We ran DFT (PBE) on tetragonal yttrium niobate in I4_1/a and found that its ρ is 5.37 g/cm3, its energy above the convex hull of competing phases is 2 meV/atom and its cohesive energy (E_coh) is 7.11 eV per atom. Experiment gives YNbO4 (I41/a) a density of 5.7 g/cm³ (fergusonite, tetragonal, natural mineral). We ran r²SCAN+U on monoclinic Li3V2O5 in C2/c and found that its ρ is 3.99 g/cm3 and its energy above the convex hull of competing phases is 42 meV/atom. When tetragonal Bi4CuCoO8 in P4cc is calculated with r²SCAN+U, the ρ is 8.40 g/cm3 and the energy above the convex hull of competing phases is 14 meV/atom. We ran DFT (r2SCAN) on tetragonal CsNpO4 in P4/mmm and found that its ρ is 6.31 g/cm3, its energy above the convex hull of competing phases is 26 meV/atom and its cohesive energy (E_coh) is 5.35 eV per atom. When orthorhombic Cu2CdSe6 in Pmn2_1 (NSP calculation) is calculated with DFT (r2SCAN), the ρ is 6.12 g/cm3, the cohesive energy (E_coh) is 2.88 eV per atom and the density of states at the Fermi energy is 0.38 per eV per atom. When orthorhombic Sr6Au2Pb in Immm is calculated with DFT (r2SCAN), the ρ is 5.62 g/cm3, the cohesive energy (E_coh) is 2.86 eV per atom and the density of states at the Fermi energy is 0.474 per eV per atom. We ran DFT (r2SCAN) on trigonal Rb2Li3In3O7 in P31m and found that its ρ is 5.39 g/cm3 and its cohesive energy (E_coh) is 4.01 eV per atom. When monoclinic HfTaO3N in P2_1 is calculated with DFT (r2SCAN), the ρ is 10.46 g/cm3, the energy above the convex hull of competing phases is 52 meV/atom and the cohesive energy (E_coh) is 7.54 eV per atom.